DFT results

| compound | space group | theory | remark | net spin moment [μB/atom] |
|---|---|---|---|---|
| RbCrSCl | P4/nmm | r²SCAN+rVV10 | the magnetic order is undecided | 0.00 |
| LiTlBeCl6 | P1 | r²SCAN+rVV10 | - | 0.00 |
| BiSbSe₂S | P3m1 | r²SCAN+D4 | - | 0.00 |
| HfRe2 | Fd-3m | r²SCAN | - | 0.00 |